Simulation summary

PtAgCuAl (Pmmm); LDA; theoretical bandgap energy 0.00 eV
orthorhombic Ta-Co-Ir-Ni compound TaCoIrNi (Pmmm); GGA-PBEsol; bulk modulus 284 GPa
monoclinic lithium scandium manganese selenide Li2ScMnSe4 (P2/m); r²SCAN; average volume per atom 19.8 Å3/atom
orthorhombic Fe8Zr2SiGe3 (Amm2), non-spin-polarized; HISS; density of states within about 0.4 eV of the Fermi energy 0.372 states/eV per atom; ΔE relative to the FM-initialized calculation 1966 meV per Fe atom
trigonal Eu-In-Cd compound Eu2In6Cd (P-3m1); GGA-PBEsol (remark: without LO-TO splitting); highest optical phonon frequency at Γ 168 1/cm
tetragonal Ag2LiSbSe4 (P-42m); AM05; min. optical phonon freq. at Γ (imag. as negative) 18.22 1/cm
tetragonal La-Au-Cd compound LaAu4Cd3 (P4/mmm); GGA-PBEsol; density of states within about 0.2 eV of the Fermi energy 0.406 states/eV per atom
cubic U-In compound UIn3 (Pm-3m); r²SCAN (remark: not the ground state); bulk modulus 69 GPa
trigonal Zn3Be3S4Te2 (P3m1); HSE; theoretical bandgap energy 2.36 eV
monoclinic Zn2Ba4PNAs2 (Pm), -0.5% (001) biaxial strain; r²SCAN50 (remark: doubtful: the step to a band edge, which was taken from another method's bands, may not hold here); theoretical bandgap energy 3.28 eV
monoclinic FeCu4Si2S7 (C2); WC (remark: not the ground state); theoretical bandgap energy 0.15 eV
tetragonal Ti-Cd-Mg compound TiCdMg2 (P4/mmm); HSE; density of states within about 0.2 eV of the Fermi energy 0.572 states/eV per atom; average vF 4.693 10⁵ m/s